Simulation summary

compound, space group, system, method, formation enthalpy [eV]
Gd3Pd2Tl3, P-62m, "neutral Pd vacancy, Pd-rich", r²SCAN, 1.7
MgSc2Zr4O12, P-1, "neutral V_O defect, under oxygen-rich conditions", r²SCAN, 6.5
ordered PbZr0.5Ti0.5O3, I4mm, "neutral V_Zr defect, under zirconium-rich conditions", r²SCAN, 12.5
Li4OCl2, I4/mmm, "neutral V_Li defect, under lithium-rich conditions", r²SCAN, 4.0